Calculated properties

1. Al3BN4 (P-43m), +1% biaxial strain parallel to (110): DFT-LDA mean electronic relative permittivity 4.822, long-wavelength refractive index (mean over directions) 2.196
2. MgCdZn2O4 (P-42m): r²SCAN (remark: doubtful: two programs disagree under PBEsol) mean electronic relative permittivity 4.206, long-wavelength refractive index (mean over directions) 2.051
3. AuCNS (Pnnm): r²SCAN mean electronic relative permittivity 5.133, long-wavelength refractive index (mean over directions) 2.266
4. Mg2HfO4 (C2/m), -1.5% biaxial strain parallel to (100): r²SCAN+D3(BJ) mean electronic relative permittivity 3.201, long-wavelength refractive index (mean over directions) 1.789
5. Cs2SrCaAs2 (P-4m2): SOGGA (remark: doubtful) mean electronic relative permittivity 6.376, long-wavelength refractive index (mean over directions) 2.525
6. Cu6AsN (Fm-3m): GGA-PBEsol (remark: doubtful) mean electronic relative permittivity 10.71, long-wavelength refractive index (mean over directions) 3.272
7. BaWSe4 (I41/amd), -2% biaxial strain in the (001) plane: r²SCAN (remark: doubtful) mean electronic relative permittivity 5.241, long-wavelength refractive index (mean over directions) 2.289
8. RbAgGe2 (P4/mmm): r²SCAN (remark: doubtful) mean electronic relative permittivity 4.868, long-wavelength refractive index (mean over directions) 2.206
9. Li3H3I2ClBr3 (Cm), +1% biaxial strain in the (001) plane, other dimensions held: r²SCAN+D3(BJ)-ATM mean electronic relative permittivity 2.772, long-wavelength refractive index (mean over directions) 1.665
10. Sc2Se2Te (Immm): r²SCAN mean electronic relative permittivity 9.543, long-wavelength refractive index (mean over directions) 3.089
11. ordered Zn0.5Hg0.5S (I-42d): GGA-PBEsol (remark: doubtful) mean electronic relative permittivity 8.387, long-wavelength refractive index (mean over directions) 2.896
12. KAl2BiO6 (R3), under 8 GPa: r²SCAN (remark: doubtful) mean electronic relative permittivity 5.290, long-wavelength refractive index (mean over directions) 2.300